Relaxed structures from a DFT study of these cases:
- a 2-atom Sb cluster on β-Si3N4(10-10) with 4.5 NH2 and 4.5 NH per nm²
- a single Sb adatom on β-Si3N4(10-10) with 4.5 NH2 and 4.5 NH per nm²
- a 3-atom Sb cluster on β-Si3N4(10-10) with 4.5 NH2 and 4.5 NH per nm²
- a 4-atom Sb cluster on β-Si3N4(10-10) with 4.5 NH2 and 4.5 NH per nm²
- a 5-atom Sb cluster on β-Si3N4(10-10) with 4.5 NH2 and 4.5 NH per nm²
- a 6-atom Sb cluster on β-Si3N4(10-10) with 4.5 NH2 and 4.5 NH per nm²

They can include metastable forms and reference structures, such as a clean host or a free molecule. Learned potentials proposed many of the starting structures, and made any amorphous part.

A slab (H30N54Sb5Si36, net moment 1 μB), relaxed in r2SCAN+rVV10 with the first 48 atoms held:
125
Lattice="11.5584 0 0 -1.5723 11.451 0 0 0 27.6" pbc="T T F"
H 10.956 0.417 2
H 8.768 2.326 2
H 6.58 4.234 2
H 4.391 6.142 2
H 2.203 8.051 2
H 0.014 9.96 2
H 4.838 0.961 3.159
H 2.649 2.87 3.159
H 0.461 4.778 3.159
H 9.831 6.686 3.159
H 7.642 8.595 3.159
H 5.454 10.504 3.159
Si 10.872 0.317 3.477
Si 8.683 2.225 3.477
Si 6.495 4.134 3.477
Si 4.306 6.042 3.477
Si 2.118 7.951 3.477
Si -0.071 9.859 3.477
N 5.232 0.477 3.956
N 9.247 0.663 3.975
N 3.044 2.386 3.956
N 7.058 2.571 3.975
N 0.855 4.294 3.956
N 4.87 4.48 3.975
N 10.225 6.203 3.956
N 2.681 6.388 3.975
N 8.037 8.111 3.956
N 0.493 8.297 3.975
N 5.848 10.02 3.956
N 9.863 10.205 3.975
N 0.355 1.511 4.179
N 9.725 3.42 4.179
N 7.536 5.328 4.179
N 5.348 7.237 4.179
N 3.159 9.145 4.179
N 0.971 11.054 4.179
Si 1.998 1.186 4.629
Si -0.19 3.095 4.629
Si 9.18 5.004 4.629
Si 6.991 6.912 4.629
Si 4.803 8.82 4.629
Si 2.614 10.729 4.629
Si 6.138 1.516 4.997
Si 3.95 3.425 4.997
Si 1.761 5.333 4.997
Si -0.427 7.242 4.997
Si 8.943 9.15 4.997
Si 6.754 11.059 4.997
N 7.253 0.603 5.946
N 5.065 2.512 5.945
N 2.874 4.417 5.948
N 0.686 6.325 5.947
N 10.054 8.233 5.946
N 7.867 10.143 5.947
N 2.12 1.263 6.358
N -0.066 3.172 6.358
N 9.307 5.083 6.358
N 7.118 6.993 6.358
N 4.928 8.901 6.358
N 2.737 10.805 6.357
Si 3.234 0.338 7.308
Si 1.05 2.249 7.312
Si 10.422 4.159 7.31
Si 8.235 6.069 7.309
Si 6.045 7.978 7.309
Si 3.852 9.883 7.308
Si 7.37 0.723 7.672
Si 5.181 2.632 7.671
Si 2.991 4.539 7.675
Si 0.803 6.449 7.674
Si 10.174 8.359 7.672
Si 7.987 10.267 7.673
N 0.248 8.025 8.145
N 9.62 9.934 8.15
N 9.002 0.39 8.153
N 6.812 2.296 8.157
N 4.626 4.206 8.154
N 2.436 6.113 8.158
N 4.148 1.409 8.293
N 1.952 3.325 8.302
N -0.239 5.236 8.308
N 9.132 7.146 8.308
N 6.944 9.053 8.309
N 4.762 10.954 8.307
N 0.158 1.21 8.376
N 9.527 3.118 8.372
N 7.339 5.025 8.366
N 5.148 6.936 8.365
N 2.962 8.845 8.371
N 0.776 10.753 8.378
Si 7.899 3.453 8.846
Si 5.712 5.365 8.841
Si 3.52 7.271 8.848
Si 10.088 1.543 8.853
Si 1.331 9.175 8.854
Si -0.855 11.086 8.856
H 4.52 0.952 9.116
H 0.125 4.791 9.141
H 9.5 6.699 9.138
H 7.316 8.602 9.135
H 5.177 10.466 9.092
H 2.272 2.912 9.17
N 10.043 1.288 10.562
N 7.855 3.21 10.559
N 5.66 5.143 10.56
N 3.481 7.023 10.563
N 1.279 8.896 10.556
N -0.902 10.822 10.562
H 4.785 5.51 10.935
H 2.559 7.228 10.939
H 0.368 9.115 10.949
H 9.145 1.537 10.966
H 6.952 3.435 10.967
H 9.752 11.055 10.961
H 10.771 1.769 11.078
H 8.57 3.705 11.078
H 6.425 5.581 11.059
H 4.146 7.602 11.067
H 1.977 9.405 11.09
H -0.185 11.315 11.082
Sb 5.879 0.369 11.819
Sb 3.903 2.437 11.801
Sb 3.597 0.078 13.45
Sb 5.237 3.745 13.928
Sb 6.006 1.103 14.595

A slab (H30N54Sb5Si36, net moment 1 μB), relaxed in PBEsol with the first 48 atoms held:
125
Lattice="11.5584 0 0 -1.5723 11.451 0 0 0 27.6" pbc="T T F"
H 10.956 0.417 2
H 8.768 2.326 2
H 6.58 4.234 2
H 4.391 6.142 2
H 2.203 8.051 2
H 0.014 9.96 2
H 4.838 0.961 3.159
H 2.649 2.87 3.159
H 0.461 4.778 3.159
H 9.831 6.686 3.159
H 7.642 8.595 3.159
H 5.454 10.504 3.159
Si 10.872 0.317 3.477
Si 8.683 2.225 3.477
Si 6.495 4.134 3.477
Si 4.306 6.042 3.477
Si 2.118 7.951 3.477
Si -0.071 9.859 3.477
N 5.232 0.477 3.956
N 9.247 0.663 3.975
N 3.044 2.386 3.956
N 7.058 2.571 3.975
N 0.855 4.294 3.956
N 4.87 4.48 3.975
N 10.225 6.203 3.956
N 2.681 6.388 3.975
N 8.037 8.111 3.956
N 0.493 8.297 3.975
N 5.848 10.02 3.956
N 9.863 10.205 3.975
N 0.355 1.511 4.179
N 9.725 3.42 4.179
N 7.536 5.328 4.179
N 5.348 7.237 4.179
N 3.159 9.145 4.179
N 0.971 11.054 4.179
Si 1.998 1.186 4.629
Si -0.19 3.095 4.629
Si 9.18 5.004 4.629
Si 6.991 6.912 4.629
Si 4.803 8.82 4.629
Si 2.614 10.729 4.629
Si 6.138 1.516 4.997
Si 3.95 3.425 4.997
Si 1.761 5.333 4.997
Si -0.427 7.242 4.997
Si 8.943 9.15 4.997
Si 6.754 11.059 4.997
N 2.877 4.42 5.95
N 0.69 6.331 5.95
N 7.254 0.603 5.952
N 5.064 2.511 5.951
N 10.058 8.237 5.952
N 7.87 10.145 5.952
N 2.131 1.269 6.364
N -0.059 3.179 6.365
N 9.312 5.09 6.365
N 7.12 6.992 6.364
N 4.933 8.902 6.365
N 2.746 10.812 6.364
Si 3.247 0.348 7.322
Si 1.057 2.255 7.318
Si 10.424 4.165 7.323
Si 8.236 6.071 7.323
Si 6.051 7.981 7.322
Si 3.864 9.892 7.322
Si 7.373 0.728 7.685
Si 5.185 2.636 7.684
Si 3 4.545 7.68
Si 0.806 6.452 7.682
Si 10.176 8.36 7.684
Si 7.988 10.27 7.685
N 9.007 0.394 8.167
N 6.817 2.302 8.165
N 4.631 4.212 8.162
N 2.442 6.118 8.162
N 0.252 8.026 8.165
N 9.622 9.934 8.17
N 4.145 1.421 8.335
N 1.957 3.33 8.331
N -0.213 5.22 8.347
N 9.143 7.14 8.327
N 6.95 9.053 8.335
N 4.763 10.962 8.336
N 0.166 1.215 8.387
N 9.532 3.122 8.386
N 7.347 5.032 8.395
N 5.159 6.941 8.394
N 2.971 8.849 8.393
N 0.781 10.756 8.388
Si 10.093 1.549 8.877
Si 7.904 3.454 8.879
Si 5.717 5.363 8.879
Si 3.528 7.272 8.87
Si 1.339 9.181 8.872
Si -0.85 11.091 8.872
H 0.338 4.644 8.999
H 4.58 0.923 9.117
H 2.387 2.834 9.117
H 9.535 6.668 9.15
H 7.383 8.556 9.118
H 5.207 10.459 9.11
N 10.045 1.293 10.592
N 7.847 3.186 10.59
N 5.656 5.102 10.592
N 3.463 7.011 10.586
N 1.264 8.934 10.592
N -0.904 10.84 10.591
H 0.365 9.3 10.948
H 9.13 1.588 10.967
H 6.912 3.407 10.96
H 4.746 5.4 10.973
H 2.537 7.252 10.967
H 9.719 11.082 10.95
H 10.774 1.809 11.098
H 8.53 3.742 11.119
H 6.397 5.58 11.111
H 4.168 7.531 11.116
H 2.019 9.396 11.105
H -0.228 11.422 11.095
Sb -0.55 6.188 11.719
Sb 1.407 4.14 11.991
Sb 10.515 4.037 13.491
Sb 2.623 5.558 14.11
Sb -0.006 6.493 14.524

A slab (H30N54Sb5Si36, net moment 1 μB), relaxed in rev-vdW-DF2 with the first 48 atoms held:
125
Lattice="11.5584 0 0 -1.5723 11.451 0 0 0 27.6" pbc="T T F"
H 10.956 0.417 2
H 8.768 2.326 2
H 6.58 4.234 2
H 4.391 6.142 2
H 2.203 8.051 2
H 0.014 9.96 2
H 4.838 0.961 3.159
H 2.649 2.87 3.159
H 0.461 4.778 3.159
H 9.831 6.686 3.159
H 7.642 8.595 3.159
H 5.454 10.504 3.159
Si 10.872 0.317 3.477
Si 8.683 2.225 3.477
Si 6.495 4.134 3.477
Si 4.306 6.042 3.477
Si 2.118 7.951 3.477
Si -0.071 9.859 3.477
N 5.232 0.477 3.956
N 9.247 0.663 3.975
N 3.044 2.386 3.956
N 7.058 2.571 3.975
N 0.855 4.294 3.956
N 4.87 4.48 3.975
N 10.225 6.203 3.956
N 2.681 6.388 3.975
N 8.037 8.111 3.956
N 0.493 8.297 3.975
N 5.848 10.02 3.956
N 9.863 10.205 3.975
N 0.355 1.511 4.179
N 9.725 3.42 4.179
N 7.536 5.328 4.179
N 5.348 7.237 4.179
N 3.159 9.145 4.179
N 0.971 11.054 4.179
Si 1.998 1.186 4.629
Si -0.19 3.095 4.629
Si 9.18 5.004 4.629
Si 6.991 6.912 4.629
Si 4.803 8.82 4.629
Si 2.614 10.729 4.629
Si 6.138 1.516 4.997
Si 3.95 3.425 4.997
Si 1.761 5.333 4.997
Si -0.427 7.242 4.997
Si 8.943 9.15 4.997
Si 6.754 11.059 4.997
N 7.251 0.6 5.955
N 5.062 2.509 5.955
N 2.876 4.419 5.954
N 0.69 6.331 5.954
N 10.057 8.235 5.956
N 7.868 10.143 5.956
N 2.125 1.266 6.368
N -0.066 3.175 6.369
N 9.307 5.086 6.37
N 7.116 6.99 6.368
N 4.93 8.901 6.368
N 2.742 10.811 6.368
Si 3.251 0.356 7.331
Si 1.06 2.26 7.328
Si 10.428 4.172 7.333
Si 8.24 6.078 7.332
Si 6.055 7.988 7.331
Si 3.869 9.9 7.33
Si 7.386 0.743 7.688
Si 5.197 2.651 7.688
Si 3.012 4.558 7.686
Si 0.819 6.466 7.687
Si 10.19 8.375 7.689
Si 8.001 10.284 7.69
N 9.025 0.415 8.164
N 6.836 2.323 8.16
N 4.649 4.232 8.165
N 2.457 6.136 8.168
N 0.27 8.046 8.169
N 9.64 9.954 8.171
N 4.151 1.439 8.33
N 1.964 3.345 8.324
N -0.213 5.242 8.34
N 9.149 7.158 8.322
N 6.956 9.07 8.331
N 4.769 10.98 8.331
N 0.181 1.236 8.428
N 9.549 3.143 8.428
N 7.363 5.053 8.433
N 5.173 6.96 8.427
N 2.985 8.868 8.423
N 0.795 10.778 8.425
Si 10.102 1.562 8.903
Si 7.913 3.467 8.903
Si 5.728 5.378 8.905
Si 3.538 7.287 8.893
Si 1.351 9.198 8.897
Si -0.84 11.105 8.899
H 0.257 4.714 9.082
H 4.481 1.013 9.197
H 2.295 2.915 9.188
H 9.437 6.757 9.216
H 7.285 8.645 9.198
H 5.108 10.549 9.191
N 10.034 1.274 10.617
N 7.83 3.166 10.612
N 5.652 5.096 10.62
N 3.464 7.01 10.61
N 1.276 8.933 10.619
N -0.909 10.825 10.618
H 9.118 1.539 10.999
H 6.891 3.352 10.98
H 4.743 5.369 11.007
H 2.54 7.232 10.995
H 0.377 9.268 10.991
H 9.711 11.031 10.983
H 10.758 1.766 11.15
H 2.025 9.39 11.144
H -0.244 11.394 11.149
H 8.497 3.711 11.168
H 6.387 5.557 11.16
H 4.165 7.518 11.155
Sb -0.624 6.169 11.751
Sb 1.37 4.107 11.996
Sb 10.485 4.01 13.562
Sb 2.631 5.551 14.107
Sb -0.016 6.504 14.564

A slab (H30N54Sb6Si36), relaxed in r2SCAN+rVV10 with the first 48 atoms held:
126
Lattice="11.5584 0 0 -1.5723 11.451 0 0 0 27.6" pbc="T T F"
H 10.956 0.417 2
H 8.768 2.326 2
H 6.58 4.234 2
H 4.391 6.142 2
H 2.203 8.051 2
H 0.014 9.96 2
H 4.838 0.961 3.159
H 2.649 2.87 3.159
H 0.461 4.778 3.159
H 9.831 6.686 3.159
H 7.642 8.595 3.159
H 5.454 10.504 3.159
Si 10.872 0.317 3.477
Si 8.683 2.225 3.477
Si 6.495 4.134 3.477
Si 4.306 6.042 3.477
Si 2.118 7.951 3.477
Si -0.071 9.859 3.477
N 5.232 0.477 3.956
N 9.247 0.663 3.975
N 3.044 2.386 3.956
N 7.058 2.571 3.975
N 0.855 4.294 3.956
N 4.87 4.48 3.975
N 10.225 6.203 3.956
N 2.681 6.388 3.975
N 8.037 8.111 3.956
N 0.493 8.297 3.975
N 5.848 10.02 3.956
N 9.863 10.205 3.975
N 0.355 1.511 4.179
N 9.725 3.42 4.179
N 7.536 5.328 4.179
N 5.348 7.237 4.179
N 3.159 9.145 4.179
N 0.971 11.054 4.179
Si 1.998 1.186 4.629
Si -0.19 3.095 4.629
Si 9.18 5.004 4.629
Si 6.991 6.912 4.629
Si 4.803 8.82 4.629
Si 2.614 10.729 4.629
Si 6.138 1.516 4.997
Si 3.95 3.425 4.997
Si 1.761 5.333 4.997
Si -0.427 7.242 4.997
Si 8.943 9.15 4.997
Si 6.754 11.059 4.997
N 7.249 0.598 5.944
N 5.061 2.507 5.945
N 2.874 4.417 5.947
N 0.687 6.328 5.947
N 10.057 8.235 5.948
N 7.868 10.142 5.946
N 2.123 1.268 6.357
N -0.068 3.173 6.358
N 9.305 5.083 6.359
N 7.118 6.99 6.358
N 4.933 8.902 6.357
N 2.742 10.813 6.357
Si 3.244 0.351 7.308
Si 1.052 2.253 7.309
Si 10.421 4.161 7.311
Si 8.235 6.069 7.313
Si 6.05 7.98 7.309
Si 3.863 9.893 7.306
Si 7.372 0.73 7.669
Si 5.184 2.638 7.671
Si 2.997 4.544 7.672
Si 0.806 6.452 7.673
Si 10.177 8.362 7.675
Si 7.988 10.27 7.672
N 9.006 0.396 8.138
N 6.82 2.307 8.137
N 4.631 4.213 8.148
N 2.44 6.118 8.155
N 0.253 8.028 8.154
N 9.622 9.937 8.155
N 4.144 1.426 8.302
N 1.953 3.333 8.297
N -0.232 5.236 8.306
N 9.136 7.148 8.301
N 6.947 9.057 8.306
N 4.76 10.967 8.304
N 0.163 1.218 8.378
N 9.534 3.124 8.382
N 7.346 5.033 8.383
N 5.157 6.939 8.372
N 2.967 8.848 8.361
N 0.777 10.761 8.368
Si 10.087 1.545 8.849
Si 3.529 7.277 8.839
Si 1.341 9.188 8.836
Si 7.901 3.454 8.854
Si 5.715 5.364 8.853
Si -0.852 11.093 8.851
H 0.149 4.773 9.121
H 7.3 8.62 9.148
H 5.108 10.534 9.149
H 4.466 1.01 9.165
H 2.252 2.933 9.177
H 9.448 6.742 9.175
N 10.03 1.258 10.552
N 7.839 3.164 10.553
N 5.659 5.102 10.561
N 3.478 7.043 10.554
N 1.299 8.964 10.556
N -0.892 10.838 10.565
H 9.119 1.471 10.946
H 2.59 7.34 10.949
H 0.404 9.279 10.928
H 9.748 11.051 10.945
H 6.94 3.401 10.96
H 4.756 5.335 10.961
H 2.031 9.466 11.047
H 10.726 1.767 11.085
H 8.569 3.607 11.098
H 6.381 5.578 11.09
H 4.218 7.51 11.066
H -0.214 11.393 11.075
Sb -0.7 6.242 11.998
Sb 1.365 4.237 12.071
Sb 9.406 4.644 13.836
Sb -0.241 2.797 13.912
Sb 0.835 7.699 13.891
Sb 2.73 5.85 13.961

A slab (H30N54Sb6Si36), relaxed in r2SCAN+rVV10 with the first 48 atoms held:
126
Lattice="11.5584 0 0 -1.5723 11.451 0 0 0 27.6" pbc="T T F"
H 10.956 0.417 2
H 8.768 2.326 2
H 6.58 4.234 2
H 4.391 6.142 2
H 2.203 8.051 2
H 0.014 9.96 2
H 4.838 0.961 3.159
H 2.649 2.87 3.159
H 0.461 4.778 3.159
H 9.831 6.686 3.159
H 7.642 8.595 3.159
H 5.454 10.504 3.159
Si 10.872 0.317 3.477
Si 8.683 2.225 3.477
Si 6.495 4.134 3.477
Si 4.306 6.042 3.477
Si 2.118 7.951 3.477
Si -0.071 9.859 3.477
N 5.232 0.477 3.956
N 9.247 0.663 3.975
N 3.044 2.386 3.956
N 7.058 2.571 3.975
N 0.855 4.294 3.956
N 4.87 4.48 3.975
N 10.225 6.203 3.956
N 2.681 6.388 3.975
N 8.037 8.111 3.956
N 0.493 8.297 3.975
N 5.848 10.02 3.956
N 9.863 10.205 3.975
N 0.355 1.511 4.179
N 9.725 3.42 4.179
N 7.536 5.328 4.179
N 5.348 7.237 4.179
N 3.159 9.145 4.179
N 0.971 11.054 4.179
Si 1.998 1.186 4.629
Si -0.19 3.095 4.629
Si 9.18 5.004 4.629
Si 6.991 6.912 4.629
Si 4.803 8.82 4.629
Si 2.614 10.729 4.629
Si 6.138 1.516 4.997
Si 3.95 3.425 4.997
Si 1.761 5.333 4.997
Si -0.427 7.242 4.997
Si 8.943 9.15 4.997
Si 6.754 11.059 4.997
N 7.253 0.602 5.947
N 5.064 2.51 5.948
N 2.875 4.417 5.946
N 0.684 6.324 5.943
N 10.054 8.234 5.945
N 7.867 10.143 5.947
N 2.123 1.263 6.358
N -0.059 3.177 6.357
N 9.309 5.089 6.357
N 7.118 6.996 6.357
N 4.924 8.898 6.358
N 2.738 10.807 6.359
Si 3.241 0.343 7.312
Si 1.056 2.254 7.309
Si 10.429 4.168 7.306
Si 8.239 6.078 7.307
Si 6.046 7.98 7.309
Si 3.855 9.886 7.312
Si 7.372 0.727 7.674
Si 5.184 2.636 7.674
Si 2.995 4.544 7.672
Si 0.806 6.456 7.668
Si 10.178 8.364 7.671
Si 7.991 10.27 7.672
N 2.441 6.122 8.138
N 0.255 8.034 8.136
N 9.625 9.94 8.146
N 9.005 0.393 8.155
N 6.819 2.303 8.155
N 4.629 4.211 8.155
N 4.141 1.425 8.299
N 1.953 3.333 8.307
N -0.232 5.242 8.306
N 9.14 7.15 8.302
N 6.947 9.059 8.295
N 4.759 10.963 8.306
N 0.164 1.213 8.373
N 9.533 3.121 8.358
N 7.341 5.035 8.363
N 5.156 6.944 8.378
N 2.969 8.85 8.384
N 0.782 10.759 8.386
Si 10.094 1.551 8.84
Si 7.908 3.464 8.833
Si 5.714 5.368 8.848
Si 3.522 7.27 8.848
Si 1.336 9.179 8.855
Si -0.851 11.089 8.855
H 2.31 2.891 9.145
H 0.135 4.795 9.136
H 5.127 10.508 9.132
H 4.443 1.025 9.178
H 9.475 6.725 9.156
H 7.222 8.677 9.19
N 10.042 1.317 10.556
N 7.872 3.245 10.553
N 5.676 5.112 10.563
N 3.467 6.979 10.55
N 1.273 8.886 10.554
N -0.908 10.826 10.562
H 9.152 1.611 10.949
H 6.985 3.577 10.93
H 4.756 5.319 10.943
H 2.558 7.199 10.947
H 8.618 3.73 11.04
H 0.371 9.112 10.96
H 9.749 11.064 10.964
H 10.779 1.788 11.068
H 6.351 5.674 11.071
H 4.17 7.48 11.081
H 1.997 9.329 11.107
H -0.182 11.294 11.093
Sb 5.798 0.66 11.974
Sb 6.173 9.994 12.102
Sb 2.607 10.716 13.827
Sb 9.128 0.207 13.944
Sb 7.257 2.085 13.934
Sb 4.355 8.714 13.876

A slab (H30N54Sb6Si36), relaxed in r2SCAN+rVV10 with the first 48 atoms held:
126
Lattice="11.5584 0 0 -1.5723 11.451 0 0 0 27.6" pbc="T T F"
H 10.956 0.417 2
H 8.768 2.326 2
H 6.58 4.234 2
H 4.391 6.142 2
H 2.203 8.051 2
H 0.014 9.96 2
H 4.838 0.961 3.159
H 2.649 2.87 3.159
H 0.461 4.778 3.159
H 9.831 6.686 3.159
H 7.642 8.595 3.159
H 5.454 10.504 3.159
Si 10.872 0.317 3.477
Si 8.683 2.225 3.477
Si 6.495 4.134 3.477
Si 4.306 6.042 3.477
Si 2.118 7.951 3.477
Si -0.071 9.859 3.477
N 5.232 0.477 3.956
N 9.247 0.663 3.975
N 3.044 2.386 3.956
N 7.058 2.571 3.975
N 0.855 4.294 3.956
N 4.87 4.48 3.975
N 10.225 6.203 3.956
N 2.681 6.388 3.975
N 8.037 8.111 3.956
N 0.493 8.297 3.975
N 5.848 10.02 3.956
N 9.863 10.205 3.975
N 0.355 1.511 4.179
N 9.725 3.42 4.179
N 7.536 5.328 4.179
N 5.348 7.237 4.179
N 3.159 9.145 4.179
N 0.971 11.054 4.179
Si 1.998 1.186 4.629
Si -0.19 3.095 4.629
Si 9.18 5.004 4.629
Si 6.991 6.912 4.629
Si 4.803 8.82 4.629
Si 2.614 10.729 4.629
Si 6.138 1.516 4.997
Si 3.95 3.425 4.997
Si 1.761 5.333 4.997
Si -0.427 7.242 4.997
Si 8.943 9.15 4.997
Si 6.754 11.059 4.997
N 7.252 0.601 5.948
N 5.064 2.51 5.948
N 2.875 4.418 5.947
N 0.685 6.325 5.946
N 10.057 8.235 5.945
N 7.87 10.146 5.945
N 2.124 1.266 6.359
N -0.064 3.175 6.359
N 9.304 5.081 6.357
N 7.11 6.985 6.356
N 4.923 8.897 6.358
N 2.737 10.806 6.359
Si 3.243 0.346 7.311
Si 1.057 2.257 7.311
Si 10.425 4.166 7.311
Si 8.232 6.068 7.306
Si 6.041 7.975 7.307
Si 3.856 9.886 7.312
Si 7.372 0.726 7.675
Si 5.184 2.638 7.675
Si 2.997 4.547 7.674
Si 0.808 6.454 7.673
Si 10.18 8.36 7.67
Si 7.989 10.268 7.67
N 2.443 6.123 8.146
N 0.255 8.032 8.149
N 9.007 0.393 8.156
N 6.818 2.302 8.157
N 4.632 4.215 8.153
N 9.623 9.935 8.152
N 4.141 1.425 8.307
N 1.957 3.333 8.307
N -0.231 5.24 8.304
N 9.141 7.144 8.287
N 6.951 9.051 8.288
N 4.756 10.966 8.298
N 0.163 1.214 8.374
N 9.53 3.126 8.374
N 7.345 5.036 8.381
N 5.156 6.945 8.385
N 2.968 8.852 8.385
N 0.778 10.759 8.38
Si 10.092 1.552 8.844
Si -0.852 11.09 8.844
Si 7.9 3.46 8.85
Si 5.714 5.369 8.862
Si 3.524 7.274 8.858
Si 1.337 9.182 8.857
H 2.321 2.888 9.14
H 7.293 8.624 9.14
H 4.49 0.989 9.15
H 0.111 4.809 9.153
H 9.437 6.743 9.166
H 5.056 10.565 9.179
N 10.035 1.332 10.568
N 7.852 3.204 10.566
N 5.673 5.11 10.57
N 3.462 6.998 10.562
N 1.28 8.927 10.566
N -0.917 10.848 10.562
H 9.15 1.693 10.926
H 6.927 3.397 10.939
H 2.545 7.198 10.949
H 9.734 11.111 10.94
H 4.777 5.361 10.978
H 0.385 9.194 10.964
H 10.782 1.814 11.057
H 8.508 3.786 11.077
H 6.408 5.572 11.094
H 4.148 7.515 11.103
H 2.016 9.389 11.088
H -0.209 11.357 11.079
Sb 8.573 8.068 11.812
Sb 6.53 10.05 11.758
Sb 6.285 7.788 13.522
Sb 9.461 0.069 13.836
Sb 9.944 9.546 13.879
Sb 7.665 9.267 15.587

A slab (H30N54Sb6Si36), relaxed in r2SCAN+rVV10 with the first 48 atoms held:
126
Lattice="11.5584 0 0 -1.5723 11.451 0 0 0 27.6" pbc="T T F"
H 10.956 0.417 2
H 8.768 2.326 2
H 6.58 4.234 2
H 4.391 6.142 2
H 2.203 8.051 2
H 0.014 9.96 2
H 4.838 0.961 3.159
H 2.649 2.87 3.159
H 0.461 4.778 3.159
H 9.831 6.686 3.159
H 7.642 8.595 3.159
H 5.454 10.504 3.159
Si 10.872 0.317 3.477
Si 8.683 2.225 3.477
Si 6.495 4.134 3.477
Si 4.306 6.042 3.477
Si 2.118 7.951 3.477
Si -0.071 9.859 3.477
N 5.232 0.477 3.956
N 9.247 0.663 3.975
N 3.044 2.386 3.956
N 7.058 2.571 3.975
N 0.855 4.294 3.956
N 4.87 4.48 3.975
N 10.225 6.203 3.956
N 2.681 6.388 3.975
N 8.037 8.111 3.956
N 0.493 8.297 3.975
N 5.848 10.02 3.956
N 9.863 10.205 3.975
N 0.355 1.511 4.179
N 9.725 3.42 4.179
N 7.536 5.328 4.179
N 5.348 7.237 4.179
N 3.159 9.145 4.179
N 0.971 11.054 4.179
Si 1.998 1.186 4.629
Si -0.19 3.095 4.629
Si 9.18 5.004 4.629
Si 6.991 6.912 4.629
Si 4.803 8.82 4.629
Si 2.614 10.729 4.629
Si 6.138 1.516 4.997
Si 3.95 3.425 4.997
Si 1.761 5.333 4.997
Si -0.427 7.242 4.997
Si 8.943 9.15 4.997
Si 6.754 11.059 4.997
N 7.25 0.599 5.947
N 5.06 2.507 5.947
N 2.876 4.42 5.946
N 0.69 6.331 5.945
N 10.056 8.233 5.948
N 7.867 10.142 5.947
N 2.122 1.262 6.357
N -0.068 3.172 6.357
N 9.304 5.084 6.358
N 7.114 6.988 6.358
N 4.928 8.898 6.358
N 2.739 10.808 6.358
Si 3.238 0.34 7.31
Si 1.044 2.243 7.304
Si 10.414 4.155 7.308
Si 8.229 6.065 7.312
Si 6.043 7.974 7.311
Si 3.856 9.885 7.309
Si 7.369 0.723 7.674
Si 5.18 2.63 7.673
Si 2.994 4.539 7.671
Si 0.802 6.447 7.672
Si 10.171 8.355 7.676
Si 7.984 10.265 7.676
N 6.811 2.297 8.148
N 9.001 0.389 8.155
N 4.623 4.204 8.154
N 2.433 6.109 8.163
N 0.246 8.018 8.158
N 9.617 9.929 8.157
N 4.135 1.419 8.307
N 1.952 3.319 8.3
N -0.221 5.215 8.308
N 9.137 7.136 8.301
N 6.943 9.05 8.307
N 4.754 10.96 8.307
N 0.155 1.207 8.369
N 9.523 3.115 8.367
N 7.338 5.026 8.376
N 5.148 6.931 8.371
N 2.958 8.841 8.365
N 0.771 10.752 8.37
Si 3.522 7.271 8.848
Si 1.331 9.178 8.844
Si 10.085 1.544 8.856
Si 7.895 3.448 8.852
Si 5.709 5.357 8.853
Si -0.859 11.085 8.854
H 0.253 4.679 9.027
H 2.354 2.842 9.098
H 7.296 8.613 9.149
H 5.108 10.523 9.147
H 4.483 0.986 9.152
H 9.452 6.726 9.172
N 10.053 1.298 10.565
N 7.847 3.178 10.555
N 5.663 5.1 10.56
N 3.473 7.046 10.565
N 1.291 8.938 10.561
N -0.902 10.83 10.564
H 6.934 3.382 10.949
H 0.381 9.185 10.944
H 9.742 11.051 10.95
H 9.156 1.561 10.964
H 4.762 5.303 10.979
H 2.603 7.393 10.964
H 10.784 1.797 11.064
H 8.537 3.709 11.078
H 6.388 5.567 11.091
H 4.248 7.459 11.07
H 1.99 9.476 11.063
H -0.217 11.372 11.08
Sb 1.843 4.273 11.702
Sb -0.487 6.023 11.696
Sb 0.609 2.626 13.718
Sb 9.859 4.368 13.718
Sb 2.257 4.835 14.468
Sb -0.057 6.575 14.469
